tetragonal K₂RuMoO₆ (P4/mmm), Ru-site Ga (GaRu), 1 of 4 replaced | PBE | cell length a: 3.928 angstrom | c-axis length: 7.897 angstrom | ⟨d<sub>NN</sub>⟩ (dopant site, 6-fold coordination): 2.025 angstrom | ΔV/V (per-atom volumes): 0.227 %